CsInH in R-3m, #166 by r2SCAN+rVV10 -> interband ε2 (0.5 eV) 9.6, interband ε2 (0.75 eV) 7.1, interband ε2 (1 eV) 12, interband ε2 (1.25 eV) 9.9, interband ε2 (1.5 eV) 8.1, interband ε2 (2 eV) 7.0
ZnGa3Sb4 in I-42m by r2SCAN+rVV10 -> interband ε2 (3 eV) 10, interband ε2 (5 eV) 11
YSc2ZrN4 in P2/m, #10 by r2SCAN meta-GGA -> interband ε2 (0.5 eV) 0.28, interband ε2 (0.75 eV) 0.12, interband ε2 (1 eV) 2.5, interband ε2 (1.25 eV) 0.67, interband ε2 (1.5 eV) 0.30, interband ε2 (2 eV) 0.13
Ca3Ru4Ga4 in I-43m, #217 by r2SCAN meta-GGA -> interband ε2 (0.5 eV) 87, interband ε2 (0.75 eV) 60, interband ε2 (1 eV) 48, interband ε2 (1.25 eV) 41, interband ε2 (1.5 eV) 30, interband ε2 (2 eV) 12
Mg2Rh2P in P4/mbm by r2SCAN meta-GGA -> interband ε2 (3 eV) 15, interband ε2 (5 eV) 6.8
CaNbO3 in R3c, #161 by r2SCAN meta-GGA -> interband ε2 (0.5 eV) 2.8, interband ε2 (0.75 eV) 1.7, interband ε2 (1 eV) 1.8, interband ε2 (1.25 eV) 1.4, interband ε2 (1.5 eV) 1.1, interband ε2 (2 eV) 0.56
Mo3Rh5 in Cmmm by r2SCAN meta-GGA -> interband ε2 (3 eV) 28, interband ε2 (5 eV) 8.1
Sr2AuAl in P2_1/m, #11 by r2SCAN meta-GGA -> interband ε2 (0.5 eV) 59, interband ε2 (0.75 eV) 34, interband ε2 (1 eV) 18, interband ε2 (1.25 eV) 15, interband ε2 (1.5 eV) 15, interband ε2 (2 eV) 7.9
SrNi6Si4 in P-6m2, #187 by r2SCAN meta-GGA -> interband ε2 (0.5 eV) 77, interband ε2 (0.75 eV) 62, interband ε2 (1 eV) 32, interband ε2 (1.25 eV) 19, interband ε2 (1.5 eV) 15, interband ε2 (2 eV) 16
BaSr4Zn in P4/mmm by r2SCAN meta-GGA -> interband ε2 (0.5 eV) 41, interband ε2 (0.75 eV) 32, interband ε2 (1 eV) 23, interband ε2 (1.25 eV) 19, interband ε2 (1.5 eV) 14, interband ε2 (2 eV) 7.4
CaIrIn3Ga in Pmma, #51 by r2SCAN meta-GGA -> interband ε2 (3 eV) 15, interband ε2 (5 eV) 7.2
MgTiNi2 in P4/mmm, #123 by r2SCAN meta-GGA -> interband ε2 (3 eV) 15, interband ε2 (5 eV) 6.1
ScMg2In in Amm2, #38 by r2SCAN meta-GGA -> interband ε2 (0.5 eV) 49, interband ε2 (0.75 eV) 38, interband ε2 (1 eV) 37, interband ε2 (1.25 eV) 32, interband ε2 (1.5 eV) 26, interband ε2 (2 eV) 20
YMg4Ga2 in Cmmm, #65 by r2SCAN meta-GGA -> interband ε2 (3 eV) 12, interband ε2 (5 eV) 4.2
PuNi3-type YIr3 by r2SCAN meta-GGA -> interband ε2 (0.5 eV) 109, interband ε2 (0.75 eV) 65, interband ε2 (1 eV) 54, interband ε2 (1.25 eV) 50, interband ε2 (1.5 eV) 45, interband ε2 (2 eV) 28
CoNi3 in I4/mmm, #139 by r2SCAN meta-GGA -> interband ε2 (3 eV) 13, interband ε2 (5 eV) 3.8